Calculated properties

Calculations on the 193Ir Mössbauer spectrum of Eu2RhIrSn4 [Amm2] with r2SCAN meta-GGA yield an Ir isomer shift relative to Ir metal of -0.24 mm/s.